Calculated properties

With ωB97X-D3(BJ), we obtain for the transition state of the gas-phase silylation Co(tmeda)Cl2 + SiH4 → Co(tmeda)(SiH3)Cl + HCl (quartet path; tmeda: tetramethylethylenediamine) a H···Cl separation in the nascent bond of 1.56 angstrom and a MBO of the forming H–Cl bond of 0.42.

With ωB97X-D3(BJ), we obtain for the transition state of the gas-phase silylation Nb(CH3)3Cl2 + SiH4 → Nb(SiH3)(CH3)3Cl + HCl (singlet path) a H···Cl separation in the nascent bond of 1.32 angstrom and a MBO of the forming H–Cl bond of 0.81.